formula; space group; functional; remark; result
Rb₂CoPdF₆; Fm3̄m; r²SCAN+U; -; energy of formation -2.38 eV/atom
CrN; P-6m2; DFT-PBE; -; net moment 0.00 μB/atom
PdOsCl₆; R3; DFT-r2SCAN; -; energy of formation -0.62 eV/atom
elpasolite Cs₂LiCeBr₆; -; r²SCAN+rVV10; the magnetic order is undecided; "largest atomic moment 1.00 μB; magnetisation 0.03 T; lead of parallel spins over the best other order 0.0 meV per magnetic atom"